{"formula": "Y3Ni2Zn", "sg": "P4/mmm", "xc": "PET-OMat-S (machine-learned potential)", "arithmetic mean of the Voigt and Reuss shear moduli [GPa]": 32.25, "modulus of elasticity (Hill average) [GPa]": 84.44, "elastic modulus C11 [GPa]": 124.8, "elastic modulus C12 [GPa]": 50.56, "elastic modulus C13 [GPa]": 50.10, "elastic modulus C33 [GPa]": 113.4}
{"formula": "YHOS", "sg": "No. 11", "case": "(010) facet, d_slab = 9.7 Å", "xc": "optB86b-vdW", "VBM depth below vacuum [eV]": 5.08}